Calculated properties

According to r2SCAN+rVV10, the reaction SiH(NMe2)3 → SiH(NMe2)2* + NMe2* (SiH(NMe2)3 = tris(dimethylamino)silane) at a full inhibitor layer of butanethiol (bound by BuSH → C4H9* + S* + ½ H2; 2.7 per nm²) on bare W(110) surface (in-plane cell area 1.48 nm²) (remark: an unconfirmed saddle; the inhibitors move aside, over an unknown barrier) has a Bader charge of the reacting W atom at the transition state of 0.43 e, a Bader charge of the reacting Si atom at the transition state of 2.81 e and a Bader charge of the reacting N atom at the transition state of -1.15 e.